Computed values

CaY<sub>2</sub>Au<sub>2</sub>ZnIn<sub>3</sub> [Imm2] by PET-MAD-S 1.6 (machine-learned potential) -> bulk modulus 68 GPa
Mg<sub>2</sub>Au<sub>3</sub>AgHg<sub>3</sub> [Cm] by MACE-MPA-0 (machine-learned potential) -> bulk modulus 65 GPa
CaMg<sub>2</sub>Hg<sub>3</sub>O<sub>6</sub> [C2/m] by DFT (PBEsol) -> bulk modulus 92 GPa
La6AgGa [I4/mmm] by PET-OMat-S (machine-learned potential) -> bulk modulus 31 GPa
Y2FeAl6 [Fm-3m] by MACE-MPA-0 (machine-learned potential) -> bulk modulus 83 GPa
Rb<sub>3</sub>NbS<sub>2</sub>Te<sub>2</sub> [Fmm2] by DFT (PBEsol) -> bulk modulus 14 GPa
Hf2NiAsP [P63/mmc] by DFT (PBEsol) -> bulk modulus 169 GPa
OsInO<sub>4</sub> [P2<sub>1</sub>/c] by MACE-MPA-0 (machine-learned potential) -> bulk modulus 170 GPa
Rb<sub>2</sub>TeBr<sub>4</sub>I<sub>2</sub> [I4/m] by PET-MAD-S 1.6+D3(BJ) (machine-learned potential) -> bulk modulus 13 GPa
PbHgZnS3 [C2] by PET-OMAD-S+D3(BJ) (machine-learned potential) -> bulk modulus 50 GPa
La<sub>3</sub>IrPt [C2/m] by MACE-MPA-0 (machine-learned potential) -> bulk modulus 54 GPa
Ag<sub>2</sub>HgSiSeTe<sub>3</sub> [Cm] by PET-OMat-S (machine-learned potential) -> bulk modulus 33 GPa
CsCdAs [P4/nmm] by PET-OMAD-S (machine-learned potential) -> bulk modulus 20 GPa
Pt2PdNi6 [P42/mnm] by PET-OMat-S (machine-learned potential) -> bulk modulus 204 GPa
Fe<sub>3</sub>Co<sub>3</sub>Ni<sub>2</sub> [R-3m] by MACE-MPA-0 (machine-learned potential) -> bulk modulus 162 GPa
La<sub>8</sub>Zn [I4/mmm] by MACE-MPA-0 (machine-learned potential) -> bulk modulus 27 GPa